chalcopyrite ZnSiAs2 (space group I-42d), neutral As-on-Zn antisite, 32-atom cell, from the pure elements by SevenNet-0 (machine-learned potential) => E_form 0.92 eV
Ga2SiO5 (space group Pnma), neutral vacant O site (site 2 of 4), 32-atom simulation cell, with respect to the elemental phases by SevenNet-l3i5 (machine-learned potential) => E_form 4.65 eV
TiIrSi (space group Pnma), neutral Si-on-Ti antisite, 24-atom cell, from the pure elements by GGA-PBEsol => E_form 3.15 eV
Si3C (space group P3m1), neutral C interstitial, 36-atom cell, Si-rich by DFT-LDA (remark: doubtful: it includes the strain energy of another functional's geometry) => E_form 1.26 eV
ScIn3O6 (space group R3), neutral vacant In site (site 1 of 3), 30-atom simulation cell, with respect to the elemental phases by GGA-PBE => E_form 8.24 eV
Hf2NbCN2 (space group P3m1), neutral native C interstitial, 24-atom simulation cell, with respect to the elemental phases by optB88-vdW (remark: doubtful: it includes the strain energy of another functional's geometry) => E_form 4.24 eV
zinc-blende SiGe, neutral vacant Ge site, Si-rich environment, 32 atoms per supercell by GGA-PBEsol => E_form 3.69 eV
CaHfNi2C2 (space group P-4m2), neutral vacant Hf site, 24-atom simulation cell, with respect to the elemental phases by GGA-PBEsol (remark: doubtful: it includes the strain energy of another functional's geometry) => E_form 5.72 eV
Zr2SiGeO8 (space group C2), neutral vacant Zr site (site 2 of 2), 24-atom simulation cell, with respect to the elemental phases by SCAN (remark: doubtful: it includes the strain energy of another functional's geometry) => E_form 17.32 eV
HfZrS2Se2 (space group P-3m1), neutral antisite S on the Se sublattice, 24-atom simulation cell, with respect to the elemental phases by r²SCAN+D3(BJ) => E_form -0.50 eV
NbTiS4 (space group P-6m2), neutral vacant Ti site, 24-atom simulation cell, with respect to the elemental phases by PBE+D3(BJ) => E_form 5.81 eV
BiSbTe3 (space group R3m), neutral vacant Te site (next to 3 Sb), 35-atom simulation cell, with respect to the elemental phases by r²SCAN+D4 (remark: doubtful: it includes the strain energy of another functional's geometry) => E_form 1.52 eV